First-principles data

Within r2SCAN+U, monoclinic CuHgH2F6 (space group P21/c, no. 14) is found to have a nearest neighbours (H–F) of 1.04 Å, a nearest neighbours (Cu–F) of 1.92 Å and a nearest neighbours (Hg–F) of 2.12 Å.
Within DFT (r2SCAN), hexagonal Hf2MoB6 (space group P6/mmm, no. 191) is found to have a nearest neighbours (B–B) of 1.77 Å, a nearest neighbours (Mo–B) of 2.47 Å and a nearest neighbours (Hf–B) of 2.49 Å.
tetragonal CsPb(BF4)Cl2 (space group P-4m2, no. 115) was studied in DFT (r2SCAN), where its nearest neighbours (B–F) equals 1.40 Å, its nearest neighbours (Pb–F) equals 2.78 Å, its nearest neighbours (Pb–Cl) equals 2.86 Å and its nearest neighbours (Cs–F) equals 3.26 Å.
Within DFT (r2SCAN), rhombohedral Cu2MgRh4S8 (space group R-3m, no. 166) is found to have a nearest neighbours (Cu–S) of 2.20 Å, a nearest neighbours (Rh–S) of 2.35 Å and a nearest neighbours (Cu–Mg) of 2.49 Å.
triclinic C20H11ClN2O3 (space group P-1, no. 2) was studied in r2SCAN+rVV10, where its nearest neighbours (H–N) equals 1.01 Å, its nearest neighbours (C–H) equals 1.08 Å, its nearest neighbours (C–N) equals 1.16 Å, its nearest neighbours (C–O) equals 1.22 Å, its nearest neighbours (C–C) equals 1.35 Å and its nearest neighbours (C–Cl) equals 1.75 Å.
Within DFT (r2SCAN), monoclinic Zr2Pd2Ga3 (space group C2/m, no. 12) is found to have a nearest neighbours (Pd–Ga) of 2.53 Å, a nearest neighbours (Ga–Ga) of 2.56 Å and a nearest neighbours (Zr–Ga) of 2.79 Å.
monoclinic Nb5V (space group C2/m, no. 12) was studied in DFT (r2SCAN), where its nearest neighbours (Nb–Nb) equals 2.81 Å and its nearest neighbours (Nb–V) equals 2.81 Å.
orthorhombic Y3NiZn2 (space group Pnma, no. 62) was studied in DFT (r2SCAN), where its nearest neighbours (Ni–Zn) equals 2.44 Å and its nearest neighbours (Y–Ni) equals 2.69 Å.
Within DFT (r2SCAN), CaIr2GaGe (space group P4/nmm) is found to have a nearest neighbours (Ir–Ge) of 2.44 Å, a nearest neighbours (Ir–Ga) of 2.52 Å and a nearest neighbours (Ca–Ir) of 3.17 Å.
monoclinic C2H6GaI3Se (space group P21/c, no. 14) was studied in r2SCAN+rVV10, where its nearest neighbours (C–H) equals 1.09 Å, its nearest neighbours (C–Se) equals 1.95 Å, its nearest neighbours (Ga–Se) equals 2.48 Å and its nearest neighbours (Ga–I) equals 2.53 Å.
orthorhombic SrPtCuAl5 (space group Imm2, no. 44) was studied in DFT (r2SCAN), where its nearest neighbours (Cu–Al) equals 2.34 Å, its nearest neighbours (Pt–Al) equals 2.41 Å and its nearest neighbours (Sr–Cu) equals 3.24 Å.
orthorhombic CsMgScTe3 (space group Cmcm, no. 63) was studied in r2SCAN+rVV10, where its nearest neighbours (Mg–Te) equals 2.73 Å, its nearest neighbours (Sc–Te) equals 2.99 Å and its nearest neighbours (Cs–Te) equals 3.80 Å.